Within r²SCAN+D3(BJ), WMo3S6Se2 (space group Imm2) is found to have a calculated max. energy gap near E$_F$ of 0.791 eV and a calculated gap between the highest occupied and lowest unoccupied levels of 0.791 eV.
Sr substituting for Ba in BaZrAs2O8 (space group C2/m) (1 in 4) was studied in HISS, where its calculated max. energy gap near E$_F$ equals 6.883 eV and its calculated gap between the highest occupied and lowest unoccupied levels equals 6.883 eV.